Calculated properties

Within HSE06 on r2SCAN+rVV10 geometries, Al-doped ferroelectric ZrO2 (Pca21, 12.5% cation substitution, 3.12% of O sites vacant for charge compensation) with dopants filling adjacent (001) cation planes one after another (stress-free, Zr28Al4O62 cell, uniform polarization reversal through the tetragonal structure) (remark: not checked against measurements; the polar phase is strongly distorted; the reversed state isn't stable) is found to have a barrier to reach the tetragonal phase of 8.7 meV per formula unit.

Hf0.5Zr0.5O2:Sr (Pca2₁, 6.25% cation-site substitution, 3.12% of O sites vacant for charge balance) ((111) film at 0% biaxial strain, one quasi-random Hf15Zr15Sr2O62 cell, uniform polarization reversal through the tetragonal structure) was studied in r2SCAN+rVV10 (remark: not checked against measurements; the tetragonal structure is distorted; the reversed state isn't stable), where its barrier to reach the tetragonal phase equals 36.2 meV per formula unit.

Within r2SCAN+rVV10, polar orthorhombic (Pca21) Hf0.5Zr0.5O2 with Tm on 18.8% of the cation sites and compensating vacancies on 4.69% of the O sites (stress-free, one quasi-random Hf13Zr13Tm6O61 cell, uniform polarization reversal through the tetragonal structure) (remark: not checked against measurements; the polar phase is strongly distorted; the tetragonal structure is distorted; the reversed state isn't stable) is found to have a barrier to reach the tetragonal phase of 14.3 meV per formula unit.